First-principles data

Au4Ag5 [I4/mmm], (110) surface, 12.2 Å film | mBEEF | density of states N(E) averaged over approximately EF ± 0.2 eV: 0.283 states/eV per atom
Ti6SnGePt [#174] | DFT (LDA) | density of states N(E) averaged over approximately EF ± 0.4 eV: 1.080 states/eV per atom